Simulation summary

Y3Sc2Al3O12 in Ia-3d was studied in r2SCAN meta-GGA, where its C11 equals 303 GPa, its C12 equals 105 GPa and its C44 equals 87.3 GPa.